| crystal | space group | case | method | remark | log10 diffusivity (m²/s, T = 100 °C) | log10 diffusivity (m²/s, T = 400 °C) | log10 diffusivity (m²/s, T = 800 °C) | diffusion E_a (local Arrhenius slope, 400 °C) [eV] | log10 D_0 (D_0 in m²/s, T = 400 °C) |
|---|---|---|---|---|---|---|---|---|---|
| NbAl3 | I4/mmm | S migration by the interstitial mechanism, in the slowest direction, nearly isotropic | r2SCAN+rVV10 + harmonic transition-state theory on rescaled r2SCAN geometries and vibrations | not checked against measurements; most of the impurity would be trapped at vacancies, so a measured diffusivity would be lower; reaching this path from the most stable site may cost more | -21.2 | -14.1 | -10.8 | 1.18 | -5.2 |
| tantalum | Im-3m | migration of the Ar interstitial | r2SCAN+rVV10 + harmonic transition-state theory on rescaled r2SCAN geometries and vibrations | not checked against measurements; most of the impurity would be trapped at vacancies, so a measured diffusivity would be lower | -16.1 | -12.0 | -10.2 | 0.67 | -7.0 |